Computed values

Sc2Te2S (R-3m) was studied in rVV10, where its wavenumber of the lowest-lying optical phonon at the Brillouin zone centre (negative if imaginary) equals 53.97 1/cm.
Within PBEsol, CdPbAs2 (I-42d) (remark: metallic, and in good metals electrons carry most of the heat; the lattice part leaves out scattering by electrons, so may be too high) is found to have a wavenumber of the lowest-lying optical phonon at the Brillouin zone centre (negative if imaginary) of 34.45 1/cm, an isotropic average of the lattice thermal conductivity tensor at room temperature of 6.483 W/m-K, a lattice contribution to the thermal conductivity normal to the c axis at room temperature of 6.271 W/m-K, a c-axis lattice thermal conductivity at room temperature of 6.908 W/m-K and an average lattice thermal conductivity of the isotopically pure crystal at room temperature of 6.547 W/m-K.
Within PET-OMAD-S+D3(BJ) (machine-learned potential), K4SSe (R-3m) is found to have a wavenumber of the lowest-lying optical phonon at the Brillouin zone centre (negative if imaginary) of 59.69 1/cm.
Within SevenNet-l3i5 (machine-learned potential), Cd3Zn4S7 (R3m) is found to have a wavenumber of the lowest-lying optical phonon at the Brillouin zone centre (negative if imaginary) of 24.83 1/cm.
Within MACE-MPA-0 (machine-learned potential), Nb4VMo (P-3m1) is found to have a wavenumber of the lowest-lying optical phonon at the Brillouin zone centre (negative if imaginary) of 140.8 1/cm.
strontium hexafluoroplumbate(IV) (R-3) was studied in HSE06, where its wavenumber of the lowest-lying optical phonon at the Brillouin zone centre (negative if imaginary) equals 15.40 1/cm.
AgCuF6 (R-3) was studied in r²SCAN (remark: doubtful), where its wavenumber of the lowest-lying optical phonon at the Brillouin zone centre (negative if imaginary) equals 132.6 1/cm.
Within MACE-MPA-0 (machine-learned potential), BaRuSb (P4/nmm) is found to have a wavenumber of the lowest-lying optical phonon at the Brillouin zone centre (negative if imaginary) of 75.78 1/cm.
β-divanadium pentoxide (+1.2% [100] uniaxial strain) was studied in r2SCAN+D3(BJ), where its wavenumber of the lowest-lying optical phonon at the Brillouin zone centre (negative if imaginary) equals 92.00 1/cm.
SrAsPN4 (Cc) (on the lattice of CaAsPN4) was studied in PBEsol, where its wavenumber of the lowest-lying optical phonon at the Brillouin zone centre (negative if imaginary) equals 117.3 1/cm, its average high-frequency dielectric constant equals 4.946 and its direction-averaged n(0) equals 2.224.
Within HSE06+D3, tellurium(IV) oxide (Pmc21) is found to have a wavenumber of the lowest-lying optical phonon at the Brillouin zone centre (negative if imaginary) of -40.31 1/cm.
SrPbSO6 (P312) was studied in r²SCAN, where its wavenumber of the lowest-lying optical phonon at the Brillouin zone centre (negative if imaginary) equals 64.54 1/cm, its average high-frequency dielectric constant equals 3.893, its direction-averaged n(0) equals 1.973 and its refractive index difference ne − no equals -0.364.
Within PBEsol, YFe2Ga2C (P4/mmm) is found to have a wavenumber of the lowest-lying optical phonon at the Brillouin zone centre (negative if imaginary) of 130.5 1/cm.
Within PBEsol, K2SCl4IBr (I4) is found to have a wavenumber of the lowest-lying optical phonon at the Brillouin zone centre (negative if imaginary) of 19.47 1/cm, an average high-frequency dielectric constant of 4.492, a direction-averaged n(0) of 2.119 and a refractive index difference ne − no of 0.287.
Ta3Tl (P4/mmm) was studied in LDA, where its wavenumber of the lowest-lying optical phonon at the Brillouin zone centre (negative if imaginary) equals 108.3 1/cm.
Within HSE06, In4AsP3 (Pm-3m) (+2% strain along [110], no Poisson relaxation) is found to have a wavenumber of the lowest-lying optical phonon at the Brillouin zone centre (negative if imaginary) of 42.60 1/cm.
IrAl2 (P-62m) was studied in MACE-MPA-0 (machine-learned potential), where its wavenumber of the lowest-lying optical phonon at the Brillouin zone centre (negative if imaginary) equals 68.07 1/cm.
Na2H2ClF3 (Pm) (+4.5% (001) biaxial strain, out-of-plane dimension fixed) was studied in r²SCAN, where its wavenumber of the lowest-lying optical phonon at the Brillouin zone centre (negative if imaginary) equals 63.50 1/cm.
ZrMnCoGe (F-43m) (+3% (001) biaxial strain, out-of-plane dimension fixed) was studied in r²SCAN, where its wavenumber of the lowest-lying optical phonon at the Brillouin zone centre (negative if imaginary) equals 166.0 1/cm.
Within r²SCAN, Fe3PtNi2 (P3m1) is found to have a wavenumber of the lowest-lying optical phonon at the Brillouin zone centre (negative if imaginary) of -66.43 1/cm.
Within r2SCAN+D3(BJ), Mo2Se3Te (P-6m2) is found to have a wavenumber of the lowest-lying optical phonon at the Brillouin zone centre (negative if imaginary) of 17.14 1/cm.
AgGaSiSe4 (I-4) was studied in PBEsol, where its wavenumber of the lowest-lying optical phonon at the Brillouin zone centre (negative if imaginary) equals 49.09 1/cm, its average high-frequency dielectric constant equals 7.864, its direction-averaged n(0) equals 2.804 and its refractive index difference ne − no equals -0.002.
RbBa2TlI6 (R3) was studied in PET-MAD-S 1.6 (machine-learned potential), where its wavenumber of the lowest-lying optical phonon at the Brillouin zone centre (negative if imaginary) equals 19.46 1/cm.
Within EAM (force field), Pt5Ag3 (R-3m) is found to have a wavenumber of the lowest-lying optical phonon at the Brillouin zone centre (negative if imaginary) of 67.84 1/cm.